With PBE, we obtain for the (10-11) facet of ilmenite-type LiNbO3 (17.3 Å film) a surface energy per unit area of 0.6 J/m².
Calculations on the (100) facet of Ni2Si2Y (I4/mmm, no. 139) (6.0 Å film) with SevenNet-0 (machine-learned potential) yield a surface energy per unit area of 1.4 J/m².
With r2SCAN, we obtain for the (010) facet of AlGaSb2 (Cm, no. 8) (11.2 Å film) (remark: doubtful: it includes the strain energy of another functional's geometry) a surface energy per unit area of 0.4 J/m².
With PET-OMat-S (machine-learned potential), we obtain for the (10-10) surface of WTiN2 (P-3m1) (4.9 Å film) a surface energy per unit area of 1.5 J/m².
Calculations on the (101) surface of rutile GeO2 (P42/mnm) (9.7 Å film) with r2SCAN yield a surface energy per unit area of 1.8 J/m².
With LDA, we obtain for the (001) facet of rock-salt BrRb (Fm-3m, no. 225) (17.0 Å film) a surface energy per unit area of 0.2 J/m².
With r2SCAN, we obtain for the (11-20) surface of FePd (R-3m) (5.4 Å film) (remark: doubtful: it includes the strain energy of another functional's geometry) a surface energy per unit area of 1.8 J/m².
Calculations on the (001) facet of Mg2O3Zn (Immm, no. 71) (9.1 Å film) with PBE yield a surface energy per unit area of 2.0 J/m².
Calculations on the (110) surface of HgTe (F-43m) (9.4 Å film) with PET-OMat-S+D3(BJ) (machine-learned potential) yield a surface energy per unit area of 0.3 J/m².
Calculations on the (10-10) surface of TaSiC2 (P63mc) (5.5 Å film) with PBEsol yield a surface energy per unit area of 1.9 J/m².
Calculations on the (110) facet of zinc-blende CHf (7.1 Å film) with PET-OMat-S (machine-learned potential) yield a surface energy per unit area of 1.9 J/m². In experiments on CHf (phase not stated), the mean surface energy is 2.13 J/m² (1723 K, multiphase equilibrium).
Calculations on the (100) surface of Mg2Cu2SnSb (Pmn21) (4.3 Å film) with PBEsol yield a surface energy per unit area of 0.9 J/m².
With r2SCAN, we obtain for the (100) surface of ZrSiSe (P4/nmm) (9.0 Å film) a surface energy per unit area of 1.7 J/m².
Calculations on the (001) facet of MoW2 (I4/mmm, no. 139) (14.2 Å film) with LDA (remark: doubtful: it includes the strain energy of another functional's geometry) yield a surface energy per unit area of 4.4 J/m².
Calculations on the (001) facet of Mo (Im-3m, no. 229) (7.8 Å film) with PBE (remark: doubtful: it includes the strain energy of another functional's geometry) yield a surface energy per unit area of 3.3 J/m². In experiments on Mo (bcc, Im-3m), the mean surface energy is 2.2 J/m².
With revTPSS, we obtain for the (11-20) facet of As4Ga5P (R3m, no. 160) (7.9 Å film) (remark: doubtful: it includes the strain energy of another functional's geometry) a surface energy per unit area of 0.6 J/m².
With PBE, we obtain for the (11-20) facet of InO4ScZn (R3m, no. 160) (6.8 Å film) (remark: doubtful: it includes the strain energy of another functional's geometry) a surface energy per unit area of 1.1 J/m².
Calculations on the (11-20) facet of CdHg (R-3m, no. 166) (7.1 Å film) with SevenNet-0 (machine-learned potential) yield a surface energy per unit area of 0.2 J/m².
Calculations on the (110) facet of zinc-blende AlAs (12.2 Å film) with PW91 (remark: doubtful: it includes the strain energy of another functional's geometry) yield a surface energy per unit area of 0.7 J/m².
Calculations on the (111) facet of L12 MnNi3 (Pm-3m, no. 221) (6.1 Å film) with PBE (remark: doubtful: it includes the strain energy of another functional's geometry) yield a surface energy per unit area of 2.0 J/m².
With PBE+D3, we obtain for the (11-20) facet of Al2InSbSr (P3m1, no. 156) (9.0 Å film) (remark: doubtful: it includes the strain energy of another functional's geometry) a surface energy per unit area of 0.6 J/m².
Calculations on the (001) surface of rock-salt GaN (Fm-3m) (12.7 Å film) with PBEsol yield a surface energy per unit area of 1.1 J/m².
Calculations on the (001) facet of AuGa (Pnma, no. 62) (6.5 Å film) with MACE-MPA-0 (machine-learned potential) yield a surface energy per unit area of 0.6 J/m².
Calculations on the (010) facet of SSn2Te (Cm, no. 8) (6.4 Å film) with r2SCAN (remark: doubtful: it includes the strain energy of another functional's geometry) yield a surface energy per unit area of 0.3 J/m².
Calculations on the (010) facet of NbS4Ti (Cmmm, no. 65) (8.4 Å film) with PBEsol yield a surface energy per unit area of 0.4 J/m².
Calculations on the (010) facet of O4PtRh (Cmmm, no. 65) (12.8 Å film) with PBE (remark: doubtful: it includes the strain energy of another functional's geometry) yield a surface energy per unit area of 0.9 J/m².
With PBEsol, we obtain for the (10-10) surface of CsCaBr3 (P63/mmc) (20.0 Å film) a surface energy per unit area of 0.1 J/m².
With r2SCAN+rVV10, we obtain for the (001) surface of TiAl2 (I41/amd) (6.1 Å film) (remark: doubtful: it includes the strain energy of another functional's geometry) a surface energy per unit area of 1.9 J/m².
With LDA, we obtain for the (0001) facet of trigonal Te (5.9 Å film) a surface energy per unit area of 0.3 J/m².
With PBEsol+D3(BJ), we obtain for the (11-20) facet of CdTe2Zn (R3m, no. 160) (9.0 Å film) (remark: doubtful: it includes the strain energy of another functional's geometry) a surface energy per unit area of 0.5 J/m².
Calculations on the (110) facet of CuY (Pm-3m, no. 221) (9.7 Å film) with PBE (remark: doubtful: it includes the strain energy of another functional's geometry) yield a surface energy per unit area of 1.1 J/m².
Calculations on the (110) facet of BiPdSb (P-1, no. 2) (9.4 Å film) with PET-OMat-S (machine-learned potential) yield a surface energy per unit area of 0.4 J/m².